PBEsol predicts that an individual Cu atom on the (111) surface of Pd has a shortest interatomic distance to Pd at the top of the lowest hopping barrier of 2.39 angstrom, an elevation above the unadsorbed surface's outermost atom at the activated state of the easiest hop of 1.82 angstrom, a Bader partial charge at the lowest-barrier hop's transition state of 0.24 e and a magnitude of the adatom's Hirshfeld magnetic moment (spin only) at the easiest hop's transition state of 0.00 μ_B.
r2SCAN predicts that the O atom (of those within 4 Å) whose 1s level changes most at interstitial H (charge -1) in amorphous Ga-Zn-O with Ga:Zn = 1:5 (remark: such values missed their lab check; a learned potential made the glass; some sites include a lasting rearrangement of the glass; most sites probably have a lower form) has a mean absolute nuclear quadrupole coupling constant C_Q of oxygen-17 across 8 sites of 3.19 MHz, a min abs(C_Q) of ¹⁷O over 8 sites of 1.54 MHz, a greatest magnitude of C_Q = e²qQ/h for ¹⁷O among 8 sites of 5.01 MHz and a 1σ variation over 8 sites in the unsigned ¹⁷O NMR quadrupolar coupling C_Q of 1.26 MHz.
DD-RSH-CAM gives Ru on Al's site in CuAu-ordered GaAlAs2 (P-4m2) (an ordered alloy) an E_ZPL (electron capture, initial charge +1) of 1.22 eV, a lattice reorganization energy λ (e⁻ capture, initial q = +1) of 0.09 eV, a free-to-bound emission peak (radiative electron capture, initial q = +1) of 1.13 eV and a spectral width of the emission at T = 300 K (e⁻ capture, initial q = +1) of 0.16 eV.
rev-vdW-DF2 gives an ordered monolayer of the phosphonic acid C10H6F17O3P (R-PO(OH)2 → RPO3* + H2, R = 1H,1H,2H,2H-perfluorodecyl) on clean Cu(100) single-crystal surface (2.25 molecules/nm², 1 per cell) (remark: this kind of calculation missed its lab check) a monolayer thickness d between the uppermost atoms of the uncoated substrate and of the molecules, neglecting H of 11.4 angstrom.
r2SCAN ΔSCF on HSE06 geometries gives an Al atom (bonded to 5 O at 1.81 to 1.94 Å; 5.9 Å into the amorphous Al2O3 from the interface at the C face (000-1) of 4H-SiC) in a stack of Al2O3 on 4H-SiC(0001) (remark: atoms' shifts narrowly missed their lab check; one small model of the interface; the frozen core made Al's shifts 12% off in test molecules) an Al 2p core-level shift with respect to the mean binding energy in the a-Al2O3 interior of 0.00 eV.
r2SCAN+rVV10 predicts that a 4-atom In cluster on bare NiSi(010), in the setting Pnma, whose b is the shortest axis (energetically best arrangement flat on the substrate) (remark: the thin slab distorts; the surface is metastable, as it has a lower form) has a shortest In-In internuclear distance in the cluster of 3.32 angstrom, a shortest adsorbate–Ni(surface) distance of 2.58 angstrom, a net Bader charge of the cluster of 1.44 e, a net spin magnetisation of the cluster by Hirshfeld partitioning of 0.0 μ_B and an E_adh (vs. isolated cluster at its as-adsorbed geometry, positive if bound) of 9.63 eV.
r2SCAN+rVV10 gives one Ga atom on substrate-free monolayer 1H-WS2 with a W-centred vacancy complex that includes all six S neighbours, three from each face (landing site, 74 atoms in the sheet supercell) a HOMO level, with the atom-side vacuum level as zero of -5.76 eV and a LUMO level, with the atom-side vacuum level as zero of -5.41 eV.
RPBE//rev-vdW-DF2 predicts that Al(CH3)3 adsorbed on Al/Ni-terminated NiAl(110) precovered with 5.3 CH3 per nm² (0.94 nm² cell) (remark: the same calculation in rev-vdW-DF2 missed its lab check on clean surfaces) has an Ead (negative = bound) of 0.46 eV and a weakening of adsorption relative to the clean surface (positive if weaker) of 0.41 eV.
PBE0-D3(BJ) gives the gas-phase reaction IrCl(PF3)2 + NH3 → Ir(NH2)(PF3)2 + HCl an imaginary frequency of the transition state (absolute value) of 100 cm^-1, a transition-state N-H bond length (bond being broken) of 1.774 angstrom, a transition-state Ir-Cl bond length (bond being broken) of 3.334 angstrom, a r‡(Cl···H), forming of 1.338 angstrom and a r‡(Ir···N), forming of 1.953 angstrom.
HSE06 predicts that an O-vacancy complex with 2 N in place of 2 neighboring O, near the interface between amorphous Al2O3 and the amorphous InGaZnO4 beneath it (depth in a-InGaZnO4 = 0.7 Å, relative to interface 2) (remark: one site in one model; shallow levels aren't counted; the defect moves or rebonds away from this site; includes a wider rearrangement of the stack) has a stable charge state at the VBM of amorphous InGaZnO4 of 4 e and a most stable charge state when EF lies at the CBM of a-InGaZnO4 of 0.00 e.
r2SCAN on r2SCAN+rVV10 geometries predicts that an O atom (in MoO2; bonded to Mo; one of 2 alike) of the adsorbed product of the step MoO2Cl* → MoO2* + Cl* (earlier: MoO2Cl2 dissociates at its bond to Cl) on uncovered (111) face of platinum (surface concentration Γ = 0.94 nm⁻²) (remark: the program warned about the relaxation's electronic state; the product may have lower forms) has a ground-state Bader charge of O of -0.80 e, a Bader charge on core-ionised O, counting the hole's positive charge of -0.58 e and a gain in QTAIM electron population of the adsorbate due to the core hole (exaggerates the charge transfer) of 0.88.
ωB97X-D3(BJ) gives gaseous MoCpCl(CO)2⁺ (doublet, cation of: dicarbonylchloro(cyclopentadienyl)molybdenum) a shortest central atom–ligand distance d(Mo–C) of 2.045 angstrom, a maximum centre-to-ligand Mo–C distance of 2.354 angstrom, a R_Mo–Cl of 2.228 angstrom, an angle between two Mo–C bonds of 85 degrees, a minimum C-Mo-Cl angle of 101 degrees and a largest C–Mo–Cl bond angle of 102 degrees.
r2SCAN predicts that an O atom (bonded to 1 In, 1 Ga and 1 Zn; 2.94 Å from the defect) at an O vacancy (charge 0; the missing O was bonded to 2 In, 1 Ga and 1 Zn; nearest metals In at 1.4 Å, Ga at 1.6 Å, In at 2.5 Å, Zn at 2.6 Å and Ga at 3.7 Å) in In-Ga-Zn oxide (amorphous, 1:3:2 metal atomic ratio) (remark: such values missed their lab check; a learned potential made the glass) has a C_Q (e²qQ/h) of ¹⁷O of 4.97 MHz and an electric-field-gradient (EFG) asymmetry η of 0.26.
r2SCAN predicts that the Σ53 (6-41)[11-2] symmetric tilt grain boundary in CsCl-type IrAl has a r_void,max (void center to nearest nucleus) of 2.20 angstrom.
PBE0-D3(BJ)//ωB97X-D3(BJ) gives the gas-phase ion-pair formation e⁻ + SH(OEt) → S(OEt)⁺ + H⁻ + e⁻ (remark: not checked against measurements) a thermochemical onset at 0 K of 11.16 eV.
r2SCAN-D4//ωB97X-D3(BJ) predicts that the gas-phase dissociative electron attachment e⁻ + Se(NMe2)(OH) → Se(OH) + NMe2⁻ (remark: not checked against measurements) has a thermochemical onset at 0 K of 1.67 eV.